ReTa₄Te₁₀ (No. 8) | LDA | average DOS within approximately ±0.4 eV of the Fermi level: 0.528 states/eV per atom
MnFe5Pt2 (Pmmm) | PBEsol | V/N: 13 Å³ per atom